| Compound | System | Theory | Remark | Energy relative to AbA BcB stacking [meV per unit cell] | Interlayer gap Δz between the interfacial atomic planes [Å] | ΔV (top vacuum − bottom vacuum) [mV] | Interlayer C-mode frequency (rigid-layer approximation) [cm⁻¹] | Layer-breathing phonon frequency with the layers treated as rigid [cm⁻¹] |
|---|---|---|---|---|---|---|---|---|
| AbA CaC-stacked van der Waals heterostructure of monolayer WSSe (Se-W-S, Se side down) on monolayer WSe2 | sites lettered from the bottom, anions in capitals, strained to a common lattice | DFT-LDA | not checked against measurements | -0.49 | 3.106 | -631.0 | 16.7 | 26.0 |